First-principles data

Crystal  Case  Method  Remark  Result
low-density a-InGaZnO4 (ρ = 5.24 g/cm³)  O atom (bonded to 2 In and 1 Ga; 2.80 Å from the defect) at an O vacancy holding two H (charge 0; as two H on metals; the missing O was bonded to 1 In, 1 Ga and 1 Zn; nearest metals Ga at 1.7 Å, Zn at 1.8 Å, In at 2.7 Å, Zn at 2.8 Å and In at 3.5 Å)  DFT-r2SCAN  not checked against measurements; a learned potential made the glass; with the core hole its sign may differ  initial-state O 1s binding-energy shift (relative to its element's mean in the defect-free film) -0.31 eV; initial-state O 1s binding-energy shift (relative to the same atom without the defect) -0.09 eV
reaction Cu(iPr-amd)* → Cu(CH3CH(CH2)NC(CH3)NCH(CH3)CH3)* + H* on Al-terminated θ-CuAl2(001) precovered with 21.9 Cu per nm²  1.83 nm² cell, iPr-amd: N,N'-diisopropylacetamidinate  r2SCAN+rVV10//rev-vdW-DF2  the same calculation in rev-vdW-DF2 missed its lab check on clean surfaces' barriers; the surface itself rearranges; counts from the reactant's rearranged layer; the top may be too high, as its layer is in a higher form than the reactant's; the layer is metastable; the clean surface was searched harder than the layer  energy of the transition state less that on the clean surface, both relative to the gas -0.93 eV